[MACE-MPA-0 (machine-learned potential)] Cr3B4 in Immm: formation energy = -0.47 eV per atom [experimental value: formation enthalpy = -281.2 kJ/mol (orthorhombic, 298 K)]
[PBE] HfTiSi2 in P21/m, (010) surface, 7.4 Å film: work function Φ = 3.75 eV